Calculated properties

* Se in #148: r²SCAN+rVV10 formation energy 0.0 eV per atom [lab value: Se (amorphous): formation enthalpy 1.2 kcal/mol (298 K, glassy)]
* Zr2Lu2O7 in #12: r²SCAN electronic permittivity by r2SCAN 3.60